Task: estimate the HSE06 ΔSCF on r²SCAN+rVV10 geometries result for a surface Zr atom (bonded to 6 O, and to N of the adsorbate; 1.5 Å below the adsorbate-free surface's top heavy atom) beside intact adsorbed NMe3 on hydroxylated m-ZrO₂(1̄11) at a bridging OH coverage of 4.5 nm⁻² (adsorbed at an areal density of 0.75/nm²) (remark: its lab check passed, but had no case like this; less sure for a transition metal in a compound).
Answer: Zr 3d5/2 chemical shift referenced to the substrate's own Zr 3d5/2 line -0.20 eV

Q: What does r²SCAN give for a Zn atom (bonded to 4 O; 2.84 Å from the defect) at interstitial H (charge +1; as a hydroxyl; nearest metals Ga at 2.5 Å, Ga at 2.6 Å, Ga at 2.6 Å, Zn at 2.7 Å and In at 2.8 Å) in amorphous In-Ga-Zn oxide (In:Ga:Zn = 2:3:1) (remark: not checked against measurements; a learned potential made the glass; without the cell's charged background, about 0.2 eV higher per unit of positive charge; with the core hole its sign may differ)?
A: The initial-state Zn 1s binding energy relative to the average for zinc in the defect-free film is 0.22 eV and the initial-state Zn 1s core-level binding energy shift relative to the same atom in the defect-free structure is 0.14 eV.

Task: estimate the HSE06 + one-dimensional multiphonon theory result for the O self-interstitial in polar orthorhombic HfO₂ in Pca2₁ (net magnetization 0 μB (q = 0), 1 μB (q = -1)) (remark: a lower electronic state was found; one charge is never the lowest (negative U); from an extrapolated curve; such values missed their lab check badly, and real capture can be far faster).
Answer: σn(T = 300 K) for direct multiphonon capture of an electron at a defect of charge 0 3.2e-16 cm², σn(T = 150 K) for direct multiphonon capture of an electron at a defect of charge 0 3.3e-16 cm², σn(T = 450 K) for direct multiphonon capture of an electron at a defect of charge 0 3.2e-16 cm², electron capture coefficient Cn at 300 K by direct multiphonon capture, initial charge state 0 2.7e-09 cm³/s and apparent activation energy for thermally activated electron capture, from σn(T) near 300 K, capture at charge 0 0.00 eV

Task: estimate the r²SCAN result for hydrogen interstitial in low-density a-InGaZnO₄ with a density of 5.53 g cm⁻³ (mean across samples, EF at CBM, reservoir ½H₂) (remark: a learned potential made the glass; the activation energy is too high, to judge by measurements).
Answer: sum of the lowest formation energy and the long-range migration barrier, charge +1 0.14 eV

Task: estimate the r²SCAN result for an In vacancy near the interface of Al₂O₃ on In-terminated InP(001) (0.2 Å into the InP from interface 1, the upper cation-terminated (001) face of InP against Al2O3, at a site bonded to 3 O + 2 P, Fermi level at the VBM of InP, against tetragonal In) (remark: one site in one model; a charge may be bound only by the small cell; not checked against measurements).
Answer: ΔEf, charge state -2 5.04 eV

Task: estimate the RPBE on r²SCAN+rVV10 geometries result for one Re atom on suspended single-layer h-BN with a 21.8° tilt GB made of 5-7 rings, N-N bonded (remark: the same calculation in r2SCAN+rVV10 missed its lab check; the saddle is unconfirmed).
Answer: saddle-point energy for permeation relative to the free atom 1.27 eV and energy at the top of the pass-through path measured from the adatom state on the pristine monolayer 1.10 eV

Task: estimate the r²SCAN result for a Ga atom (bonded to 4 O; 3.21 Å from the defect) at interstitial H (charge -1; as H on metal; nearest metals Ga at 1.6 Å, Zn at 1.9 Å, Ga at 3.0 Å, Ga at 3.2 Å and Ga at 3.2 Å) in amorphous gallium-zinc oxide (5:1 Ga:Zn) (remark: such values missed their lab check; a learned potential made the glass; usually not the lowest form at this charge).
Answer: nuclear quadrupole coupling constant C_Q of ⁷¹Ga -11.5 MHz and asymmetry ηQ of the quadrupole coupling tensor 0.21

Task: estimate the HISS result for O_N at an interfacial N dangling bond with three Ga back-bonds in Si₃N₄ on the polar faces of GaN (1.1 Å from the Si₃N₄/N-face GaN(0001̄) interface (interface 2), on the GaN side) (remark: one site in one model; not checked against measurements).
Answer: passivation reaction energy (negative if exothermic) exchanging atoms with O₂ molecules and N₂ molecules at a Fermi level at mid-gap of GaN -4.37 eV

Q: What does HSE06 on r²SCAN geometries give for a Zn atom (bonded to 4 O at 1.93 to 2.02 Å) in amorphous In-Zn oxide (In:Zn = 2:1) (defect-free, quenched sample 8) (remark: such values missed their lab check; a learned potential made the glass)?
A: The ⁶⁷Zn NQCC (C_Q) is 15.5 MHz.

Task: estimate the HSE result for substitutional Zn next to an interstitial Ni atom in diamond cubic Si (charge 0, spin 1, about C3v symmetry, nucleus: Si with 4 Si at 2.36 to 2.37 Å, 2.97 Å from the atom with the most spin, mean of 3 alike) (remark: the ground state is unsure).
Answer: spin-up minus spin-down electron count in the atom's Voronoi cell 0.013 electrons, spin-up minus spin-down s occupation in the atom's PAW sphere 0.002 electrons and p-projected spin magnetization within the atom's PAW sphere 0.007 electrons

Q: What does rev-vdW-DF2 give for Rh(acac)(cod) adsorbed on Rh(211) precovered with 5.6 CH3 per nm² (1.78 nm² cell, acac: acetylacetonate, cod: 1,5-cyclooctadiene)?
A: The shortest Rh_ads–Rh_surf distance is 2.68 Å, the closest C(ads)–Rh(surf) contact is 2.12 Å, the closest O(ads)–Rh(surf) contact is 2.08 Å, the closest H(ads)–Rh(surf) contact is 1.90 Å, the longest carbon-carbon bond length in the adsorbate is 1.54 Å and the d(Rh–O) in the adsorbate is 2.32 Å.

Task: estimate the harmonic transition-state theory on optB88-vdW//rev-vdW-DF2 result for the reaction Ru(C6H6)(chd)* → Ru(cyclo[CH2CHCHCHCHCH])(C6H6)* + H* on Al-terminated RuAl(100) precovered with 22.3 Ru per nm² (1.61 nm² cell, chd: 1,3-cyclohexadiene) (remark: the same calculation in rev-vdW-DF2 missed its lab check on clean surfaces' barriers; the surface itself rearranges; an adsorbate's ring lies on the surface, and has nearly left its metal; it may split as it lands; the barrier may be far too high, as the path may not begin at the reactant's lowest pose; the saddle has no imaginary mode on a rigid slab; the program warned about an electronic state; the search may have missed a lower arrangement of the layer; DFT didn't follow the whole path; may be too fast, as any rise to the separated fragments isn't counted).
Answer: 200 °C forward rate constant, log10(k/s⁻¹) -2.6, 300 °C forward rate constant, log10(k/s⁻¹) 0.1 and 400 °C forward rate constant, log10(k/s⁻¹) 2.0

Task: estimate the HSE result for a Se-for-O substitution in c-In₂O₃ (net magnetization 0 μB (q = +6), 1 μB (q = +5)) (remark: it has rearranged away from the named sites; one charge is never the lowest (negative U); an unsure charge correction; one vibration describes it poorly; from an extrapolated curve; such barriers missed their lab check, and real ones can be far lower).
Answer: classical barrier for electron capture at charge state +6 (configuration-coordinate diagram) 0.06 eV and activation barrier for capture of an electron at charge +6, Marcus model 0.05 eV

Task: estimate the rev-vdW-DF2 result for adsorbed Al(C₂H₅)₂Cl on Al-terminated Ni₂Al₃(101̄1) (remark: this method missed its lab check).
Answer: adsorbate binding energy (negative = attractive) -1.84 eV and formation energy relative to Al(s), CH₄(g), HCl(g) and H₂(g) -0.11 eV

Q: What does DFT-LDA give for HfO₂:(La,V) in the polar Pca2₁ phase, on 3.12% and 3.12% of cation sites respectively (unstressed, one Hf₃₀LaVO₆₄ SQS, uniform polarization inversion, SA-type oxygen displacement across the cation planes, Pbcm structure on the path) (remark: the same calculation in r2SCAN+rVV10 missed its lab check; real films switch at far lower fields)?
A: The Ec (intrinsic, max. path slope, forward) is 17.2 MV/cm and the homogeneous-switching coercive field from the path's steepest slope, backward is 15.8 MV/cm.

Q: What does rev-vdW-DF2 give for solid Ca(C9H23N3)(C2H12B2N)2 (C9H23N3 has SMILES CN(C)CCN(C)CCN(C)C, C2H12B2N has SMILES [BH3-][N+]([BH3-])(C)C) (molecular crystal, space group P21/c, 4 formula units per primitive cell, hypothetical packing copied from the Ba analogue)?
A: The Ca-N bond length (avg.) is 2.687 Å, the Ca-B bond length (avg.) is 2.911 Å, the min. intermol. B-H dist. is 2.73 Å, the nearest H–H distance between neighbouring molecules is 2.08 Å and the min. intermol. C-H dist. is 2.91 Å.

Task: estimate the r²SCAN+rVV10 result for the reaction ZrCl4 → ZrCl3* + Cl* (dissociative adsorption) on bare Ge(100) showing the p(2×2) buckled-dimer structure (1.28 nm² supercell).
Answer: formed Zr-Ge bond length in the final state (FS) 2.67 Å and formed Cl-Ge bond length in the final state (FS) 2.20 Å

Q: What does HSE give for a Ge-for-Al substitution next to a S-for-N substitution in wurtzite AlN in P6₃mc (charge -1, spin 1/2, about Cs symmetry, nucleus: S with 3 Al at 2.18 to 2.20 Å and 1 Ge at 2.52 Å, part of the defect, 2.52 Å from the atom with the most spin) (remark: the isotropic part lacks core polarization)?
A: The sulfur-33 hyperfine interaction principal value closest to zero is 82.9 MHz, the principal component of A(³³S) with the second-largest magnitude is 83.2 MHz and the sulfur-33 hyperfine interaction principal value of greatest magnitude is 100 MHz.

Task: estimate the harmonic transition-state theory on rev-vdW-DF2 result for the reaction Co(tmeda)Cl* + Al(CH3)3Cl* → Co(tmeda)(CH3)Cl* + Al(CH3)2Cl* on Co(0001) (tmeda: tetramethylethylenediamine) (remark: this method missed its lab check on barriers; a pose with a barely broken bond is lower; a bond is so stretched that an adsorbate may be little more than its pieces; the barrier may be far too high, as the path may not begin at the reactant's lowest pose; the path's real top is probably higher; only an estimate, as no saddle converged; a reactant or product has no intact minimum).
Answer: log10 k_fwd (s⁻¹ per site, unit coverages) at 200 °C 0.0, log10 k_fwd (s⁻¹ per site, unit coverages) at 300 °C 2.0 and log10 k_fwd (s⁻¹ per site, unit coverages) at 400 °C 3.3

Q: What does r²SCAN-D4/SMD//B3LYP-D4 give for the cleavage of the Si–O bond in the Ti silicate model cluster Si(OH)₃-OTi(OH)₃ by aqueous OH⁻ (microsolvated by 3 extra waters, 1 mol/L etchant, associative route) (remark: this method missed its lab check; the change with temperature is unreliable; the metal has fewer neighbors than in many solids, so may react far more easily than its film; the metal may hold too few waters; forms with a further bridge, which can be much lower, were left out)?
A: The log₁₀(k_TST/s⁻¹) per bond (80 °C, [etchant] = 1 M) is 3.1.

Q: What does RPBE//rev-vdW-DF2 give for the reaction TiCpCl3* → TiCl3* + (Cp)* on Al-terminated γ-TiAl(110) precovered with 3.7 CH3CH(CH2)CH3 per nm² (supercell area of 1.37 nm²) (remark: the surface itself rearranges; the layer rearranges into a higher form than its reference, and a lower one may exist; may include a further rebuilding of the surface; no saddle, and the path may rise further; the reactant is unbound in this method, so this means little)?
A: The barrier along the proposed path, relative to the adsorbed reactant is 3.60 eV.

Task: estimate the r²SCAN+rVV10 on rev-vdW-DF2 geometries result for an ordered monolayer of the silanetriol C12H28O3Si (O-H* + R-Si(OH)3 → O-Si(OH)2R* + H2O, R = dodecyl) on hydroxylated rutile SnO2(110), with 4.7 terminal OH and 4.7 bridging OH per nm² (remark: this kind of calculation missed its lab check; sensitive to the slab's thickness; the silanes aren't cross-linked; at one density or more, includes a rearrangement of the surface).
Answer: surface coverage giving the lowest energy per molecule, out of 3.11 and 4.66 3.11 molecules/nm²

Q: What does HSE06 on r²SCAN+rVV10 geometries give for layered hexagonal (held flat) GaN with Be on 4.17% of the cation sites and Sn on 4.17% of the cation sites (stress-free, one quasi-random Ga44Be2Sn2N48 cell) (remark: not checked against measurements)?
A: The valence-band-edge shift from the wurtzite phase, referenced to the anions is 0.47 eV and the ΔEc relative to wurtzite (anion-aligned) is 0.01 eV.

Q: What does PBEsol on r²SCAN geometries give for an Au-for-Si substitution in Ti₃SiC₂ in P6₃/mmc (remark: not checked against measurements)?
A: The defect formation energy of dissolved Au, chemical potentials fixed by bulk Au and bulk Si is 1.00 eV.